Calculated properties

Crystal	Functional	Remark	Dissociation energy D_0 [eV]
the gas-phase dissociation B(CF3)⁻ → B + CF3⁻	ωB97M-V//ωB97X-D3(BJ)	not checked against measurements	2.63
the gas-phase dissociation Ti(CF3)(OMe)3⁺ → Ti(OMe)3 + CF3⁺	ωB97M-V//ωB97X-D3(BJ)	not checked against measurements	2.61